When an In atom (neighbours O at 2.06, 2.09, 2.30, 2.35 and 2.38 Å; H at 1.92 Å; nearest metal Zn at 3.14 Å; 1.92 Å from the defect) at an O vacancy holding two H (charge +2; as one H on metal and a hydroxyl; the missing O was bonded to 2 In and 1 Zn; nearest metals In at 2.1 Å, In at 2.1 Å, Zn at 2.6 Å, Zn at 3.6 Å and Zn at 3.6 Å) in amorphous InGaZnO4 of low density (5.53 g/cm³) is calculated with HSE06 ΔSCF on r²SCAN geometries (remark: not checked against measurements; a learned potential made the glass; without the cell's charged background, about 0.2 eV higher per unit of positive charge), the core-level In 3d binding-energy shift (relative to its element's mean in the defect-free film) is 0.19 eV.
We ran LAK ΔSCF on r²SCAN geometries on an In atom (with a share of the trapped electrons; neighbours O at 2.06, 2.13 and 2.20 Å; nearest metal Zn at 2.56 Å; 2.83 Å from the defect) at interstitial H (charge -1; as a hydroxyl; nearest metals Zn at 2.7 Å, In at 2.8 Å, In at 2.8 Å, In at 2.8 Å and Zn at 2.9 Å) in amorphous In-Ga-Zn oxide (In:Ga:Zn = 5:1:3) (remark: not checked against measurements; a learned potential made the glass; it may ionize in a larger cell; metals trap two of the electrons, and in HSE06 such forms are almost never as stable as charge +1; includes a lasting rearrangement of the glass; without the cell's charged background, about 0.2 eV higher per unit of positive charge) and found that its core-level In 3d binding-energy shift (relative to its element's mean in the defect-free film) is -0.42 eV.
We ran HSE06 ΔSCF on r²SCAN geometries on an In atom (neighbours O at 2.12, 2.18, 2.19, 2.19 and 2.44 Å; H at 1.78 Å; nearest metal Ga at 3.19 Å; 1.78 Å from the defect) at interstitial H (charge -1; as H on metal; nearest metals In at 1.8 Å, In at 2.0 Å, Ga at 3.2 Å, In at 3.3 Å and Zn at 3.5 Å) in amorphous In-Ga-Zn oxide (In:Ga:Zn = 10:1:1) (remark: not checked against measurements; a learned potential made the glass; usually not the lowest form at this charge; without the cell's charged background, about 0.2 eV higher per unit of positive charge) and found that its core-level In 3d binding-energy shift (relative to its element's mean in the defect-free film) is -0.33 eV.
When an In atom (neighbours O at 2.10, 2.18, 2.20, 2.24 and 2.27 Å; H at 1.87 Å; nearest metal In at 2.98 Å; 1.87 Å from the defect) at an O vacancy holding two H (charge 0; as two H on metals; the missing O was bonded to 3 In; nearest metals In at 1.9 Å, In at 2.2 Å, In at 2.3 Å, Zn at 2.9 Å and Zn at 3.2 Å) in non-crystalline In–Ga–Zn oxide with [In]:[Ga]:[Zn] = 4:2:3 is calculated with r²SCAN ΔSCF (remark: not checked against measurements; a learned potential made the glass), the core-level In 3d binding-energy shift (relative to its element's mean in the defect-free film) is -0.28 eV.
When an In atom (with a share of the trapped electrons; neighbours O at 2.13, 2.21, 2.27 and 2.27 Å; nearest metal In at 2.72 Å; 5.64 Å from the defect) at interstitial H (charge -1; as a hydroxyl; nearest metals In at 2.6 Å, In at 2.6 Å, In at 2.6 Å, In at 2.8 Å and In at 3.1 Å) in amorphous In-Ga mixed oxide with a molar In-to-Ga ratio of 3:1 is calculated with r²SCAN ΔSCF (remark: not checked against measurements; a learned potential made the glass; it may ionize in a larger cell; metals trap two of the electrons, and in HSE06 such forms are almost never as stable as charge +1; includes a lasting rearrangement of the glass; without the cell's charged background, about 0.2 eV higher per unit of positive charge), the core-level In 3d binding-energy shift (relative to its element's mean in the defect-free film) is -0.81 eV.
We ran HSE06 ΔSCF on r²SCAN geometries on Si on In's site next to interstitial H in bixbyite In2O3 in Ia-3 (charge +2, on the In site with 6 O at 2.13 to 2.23 Å, atom: In with 6 O at 2.08 to 2.57 Å, 3.8 Å from the defect) (remark: such values missed their lab check, which had only other elements) and found that its core-level In 3d binding-energy shift (relative to the same site in the perfect crystal) is 0.91 eV and its core-level In 3d binding-energy shift (relative to the mean over In's sites in the perfect crystal) is 0.93 eV.
We ran r²SCAN ΔSCF on an In atom (with a share of the trapped electrons; neighbours O at 2.11, 2.17, 2.19, 2.24 and 2.27 Å; nearest metal In at 2.75 Å; 6.0 Å from the defect) at an O vacancy holding one H (charge -1; as H on metal; the missing O was bonded to 4 Ga; nearest metals Ga at 1.7 Å, Ga at 2.0 Å, Ga at 2.2 Å, Ga at 2.2 Å and Ga at 3.3 Å) in amorphous In-Ga mixed oxide with a molar In-to-Ga ratio of 1:2 (remark: not checked against measurements; a learned potential made the glass; it may ionize in a larger cell; metals trap two of the electrons, and in HSE06 such forms are almost never as stable as charge +1; without the cell's charged background, about 0.2 eV higher per unit of positive charge) and found that its core-level In 3d binding-energy shift (relative to its element's mean in the defect-free film) is -0.98 eV.
When an In atom (neighbours O at 2.01, 2.07, 2.10, 2.24 and 2.35 Å; nearest metal Zn at 2.99 Å) in amorphous In-Zn mixed oxide with a molar In-to-Zn ratio of 1:1 (defect-free, quenched sample 2) is calculated with HSE06 ΔSCF on r²SCAN geometries (remark: not checked against measurements; a learned potential made the glass), the core-level In 3d binding-energy shift (relative to its element's mean in the defect-free film) is 0.07 eV.
When an In atom (with a share of the trapped electrons; neighbours O at 2.13, 2.23, 2.26 and 2.34 Å; nearest metal In at 2.85 Å; 2.78 Å from the defect) at interstitial H (charge -1; as a hydroxyl; nearest metals Zn at 2.6 Å, Ga at 2.6 Å, In at 2.8 Å, Ga at 2.9 Å and Zn at 3.3 Å) in non-crystalline In–Ga–Zn oxide with [In]:[Ga]:[Zn] = 3:2:1 is calculated with r²SCAN ΔSCF (remark: not checked against measurements; a learned potential made the glass; metals trap two of the electrons, and in HSE06 such forms are almost never as stable as charge +1; includes a lasting rearrangement of the glass; without the cell's charged background, about 0.2 eV higher per unit of positive charge), the core-level In 3d binding-energy shift (relative to its element's mean in the defect-free film) is -0.39 eV.
We ran LAK ΔSCF on r²SCAN geometries on an In atom (neighbours O at 2.12, 2.14, 2.20 and 2.38 Å; H at 1.74 Å; nearest metal Zn at 3.10 Å; 1.74 Å from the defect) at an O vacancy holding one H (charge -1; as H on metal; the missing O was bonded to 3 In; nearest metals In at 2.1 Å, In at 2.1 Å, In at 2.2 Å, Ga at 3.3 Å and In at 3.3 Å) in non-crystalline In–Ga–Zn oxide with [In]:[Ga]:[Zn] = 2:1:2 (remark: not checked against measurements; a learned potential made the glass; metals trap two of the electrons, and in HSE06 such forms are almost never as stable as charge +1; without the cell's charged background, about 0.2 eV higher per unit of positive charge) and found that its core-level In 3d binding-energy shift (relative to its element's mean in the defect-free film) is -0.12 eV.
When an In atom (bonded to 7 O at 2.07 to 2.48 Å; 6.4 Å into the amorphous InGaZnO4 from the interface) in a stack of all-amorphous SiO₂-on-InGaZnO₄ stack is calculated with r²SCAN ΔSCF on HSE06 geometries (remark: atoms' shifts narrowly missed their lab check; one small model of the interface), the core-level In 3d binding-energy shift (relative to the mean line inside the amorphous InGaZnO4) is 0.05 eV.
When an In atom (with a share of the trapped electrons; neighbours O at 2.07, 2.10 and 2.30 Å; nearest metal In at 2.78 Å; 3.05 Å from the defect) at an O vacancy holding one H (charge -1; as H on metal; the missing O was bonded to 3 In and 1 Zn; nearest metals Zn at 1.9 Å, In at 2.2 Å, In at 2.6 Å, In at 3.1 Å and Zn at 3.7 Å) in non-crystalline In–Ga–Zn oxide with [In]:[Ga]:[Zn] = 1:1:2 is calculated with HSE06 ΔSCF on r²SCAN geometries (remark: not checked against measurements; a learned potential made the glass; metals trap two of the electrons, and in HSE06 such forms are almost never as stable as charge +1; includes a lasting rearrangement of the glass; without the cell's charged background, about 0.2 eV higher per unit of positive charge), the core-level In 3d binding-energy shift (relative to its element's mean in the defect-free film) is -0.04 eV.
We ran LAK ΔSCF on r²SCAN geometries on an In atom (with a share of the trapped electrons; neighbours O at 2.15, 2.27, 2.36 and 2.39 Å; nearest metal Zn at 2.91 Å; 2.65 Å from the defect) at interstitial H (charge -1; as a hydroxyl; nearest metals Zn at 2.3 Å, Zn at 2.5 Å, In at 2.6 Å, In at 2.6 Å and In at 2.9 Å) in non-crystalline In–Ga–Zn oxide with [In]:[Ga]:[Zn] = 3:1:2 (remark: not checked against measurements; a learned potential made the glass; it may ionize in a larger cell; metals trap two of the electrons, and in HSE06 such forms are almost never as stable as charge +1; without the cell's charged background, about 0.2 eV higher per unit of positive charge) and found that its core-level In 3d binding-energy shift (relative to its element's mean in the defect-free film) is -0.31 eV.
We ran HSE06 ΔSCF on r²SCAN geometries on a metal with a share of the trapped electrons at an O vacancy (charge 0) in non-crystalline In–Ga–Zn oxide with [In]:[Ga]:[Zn] = 1:1:4 (remark: not checked against measurements; a learned potential made the glass; some sites may ionize in a larger cell) and found that its core-level In 3d binding-energy shift (relative to its element's mean in the defect-free film, mean over 6 sites where that is In) is -0.41 eV, its core-level In 3d binding-energy shift (relative to its element's mean in the defect-free film, lowest of 6 sites where that is In) is -0.99 eV, its core-level In 3d binding-energy shift (relative to its element's mean in the defect-free film, highest of 6 sites where that is In) is 0.21 eV and its scatter (1σ) of the core-level In 3d binding-energy shift (over 6 sites where that is In) is 0.39 eV.
When an In atom (with a share of the trapped electrons; neighbours O at 2.10, 2.23, 2.31 and 2.47 Å; nearest metal Zn at 2.65 Å; 2.6 Å from the defect) at interstitial H (charge -1; as a hydroxyl; nearest metals Zn at 2.5 Å, In at 2.6 Å, In at 2.6 Å, Ga at 2.7 Å and Zn at 2.9 Å) in amorphous In-Ga-Zn oxide (In:Ga:Zn = 5:1:6) is calculated with HSE06 ΔSCF on r²SCAN geometries (remark: not checked against measurements; a learned potential made the glass; it may ionize in a larger cell; metals trap two of the electrons, and in HSE06 such forms are almost never as stable as charge +1; without the cell's charged background, about 0.2 eV higher per unit of positive charge), the core-level In 3d binding-energy shift (relative to its element's mean in the defect-free film) is -0.69 eV.
When an In atom (with a share of the trapped electrons; neighbours O at 2.09, 2.17, 2.25 and 2.40 Å; nearest metal Zn at 2.67 Å; 3.27 Å from the defect) at interstitial H (charge -1; as a hydroxyl; nearest metals Ga at 2.4 Å, Zn at 2.6 Å, In at 2.9 Å, Zn at 3.0 Å and Zn at 3.0 Å) in non-crystalline In–Ga–Zn oxide with [In]:[Ga]:[Zn] = 1:3:2 is calculated with HSE06 ΔSCF on r²SCAN geometries (remark: not checked against measurements; a learned potential made the glass; metals trap two of the electrons, and in HSE06 such forms are almost never as stable as charge +1; includes a lasting rearrangement of the glass; without the cell's charged background, about 0.2 eV higher per unit of positive charge), the core-level In 3d binding-energy shift (relative to its element's mean in the defect-free film) is -0.69 eV.
We ran r²SCAN ΔSCF on an In atom (with a share of the trapped electrons; neighbours O at 2.22, 2.22, 2.35 and 2.43 Å; nearest metal Zn at 2.69 Å; 1.93 Å from the defect) at an O vacancy holding one H (charge -1; as H on metal; the missing O was bonded to 1 In and 3 Zn; nearest metals In at 1.9 Å, Zn at 1.9 Å, Zn at 2.3 Å, Zn at 2.4 Å and Zn at 3.6 Å) in amorphous In-Zn oxide (In:Zn = 1:2) (remark: not checked against measurements; a learned potential made the glass; it may ionize in a larger cell; metals trap two of the electrons, and in HSE06 such forms are almost never as stable as charge +1; without the cell's charged background, about 0.2 eV higher per unit of positive charge) and found that its core-level In 3d binding-energy shift (relative to its element's mean in the defect-free film) is -0.58 eV.
When an In atom (neighbours O at 2.01, 2.10, 2.14, 2.21, 2.39 and 2.51 Å; nearest metal Ga at 2.96 Å; 2.54 Å from the defect) at interstitial H (charge +1; as a hydroxyl; nearest metals Zn at 2.3 Å, In at 2.5 Å, Zn at 2.6 Å, In at 2.6 Å and In at 2.8 Å) in non-crystalline In–Ga–Zn oxide with [In]:[Ga]:[Zn] = 2:2:1 is calculated with r²SCAN ΔSCF (remark: not checked against measurements; a learned potential made the glass; without the cell's charged background, about 0.2 eV higher per unit of positive charge), the core-level In 3d binding-energy shift (relative to its element's mean in the defect-free film) is -0.19 eV.
We ran HSE06 ΔSCF on r²SCAN geometries on an In atom (neighbours O at 2.06, 2.11, 2.27, 2.30 and 2.54 Å; H at 2.04 Å; nearest metal Ga at 3.21 Å; 1.82 Å from the defect) at an O vacancy holding one H (charge +1; as H on metal; the missing O was bonded to 2 In, 1 Ga and 1 Zn; nearest metals In at 1.8 Å, Zn at 2.2 Å, Ga at 2.2 Å, In at 2.5 Å and Zn at 3.4 Å) in non-crystalline In–Ga–Zn oxide with [In]:[Ga]:[Zn] = 1:3:6 (remark: not checked against measurements; a learned potential made the glass; includes a lasting rearrangement of the glass; without the cell's charged background, about 0.2 eV higher per unit of positive charge) and found that its core-level In 3d binding-energy shift (relative to its element's mean in the defect-free film) is 0.37 eV.
When a nearest-neighbor In_Ga–V_O pair in beta-Ga₂O₃ in #12 (charge 0, on the O site with 3 Ga at 1.84 to 1.94 Å and the Ga site with 4 O at 1.84 to 1.87 Å, atom: In with 3 O at 2.06 to 2.12 Å and 1 Ga at 2.56 Å, part of the defect) is calculated with r²SCAN ΔSCF (remark: such values missed their lab check, which had only other elements), the core-level In 3d binding-energy shift (relative to In on Ga's site at charge 0) is -0.01 eV, the initial-state part of the In 3d shift (relative to In on Ga's site at charge 0) is 0.49 eV and the final-state (screening) part of the In 3d shift (relative to In on Ga's site at charge 0) is -0.50 eV.
We ran HSE06 ΔSCF on r²SCAN geometries on an In atom (neighbours O at 2.12, 2.12, 2.14 and 2.27 Å; H at 1.78 and 2.34 Å; nearest metal Ga at 3.07 Å; 1.78 Å from the defect) at an O vacancy holding two H (charge 0; as two H on metals; the missing O was bonded to 2 In and 1 Ga; nearest metals Ga at 1.9 Å, In at 2.1 Å, In at 2.2 Å, Ga at 3.6 Å and In at 3.7 Å) in amorphous In-Ga mixed oxide with a molar In-to-Ga ratio of 1:1 (remark: not checked against measurements; a learned potential made the glass) and found that its core-level In 3d binding-energy shift (relative to its element's mean in the defect-free film) is -0.17 eV.
When an In atom (with a share of the trapped electrons; neighbours O at 2.13, 2.18 and 2.21 Å; nearest metal In at 2.74 Å; 2.69 Å from the defect) at interstitial H (charge -1; as a hydroxyl; nearest metals Ga at 2.5 Å, In at 2.6 Å, In at 2.7 Å, Ga at 2.8 Å and In at 3.1 Å) in non-crystalline In–Ga–Zn oxide with [In]:[Ga]:[Zn] = 4:1:1 is calculated with r²SCAN ΔSCF (remark: not checked against measurements; a learned potential made the glass; metals trap two of the electrons, and in HSE06 such forms are almost never as stable as charge +1; includes a lasting rearrangement of the glass; without the cell's charged background, about 0.2 eV higher per unit of positive charge), the core-level In 3d binding-energy shift (relative to its element's mean in the defect-free film) is -0.08 eV.
We ran LAK ΔSCF on r²SCAN geometries on an In atom (neighbours O at 2.10, 2.12, 2.16, 2.26 and 2.31 Å; nearest metal Ga at 3.10 Å; 2.56 Å from the defect) at interstitial H (charge +1; as a hydroxyl; nearest metals Ga at 2.4 Å, In at 2.6 Å, In at 2.7 Å, In at 2.8 Å and In at 3.1 Å) in amorphous In-Ga-Zn oxide (In:Ga:Zn = 2:1:3) (remark: not checked against measurements; a learned potential made the glass; without the cell's charged background, about 0.2 eV higher per unit of positive charge) and found that its core-level In 3d binding-energy shift (relative to its element's mean in the defect-free film) is 0.57 eV.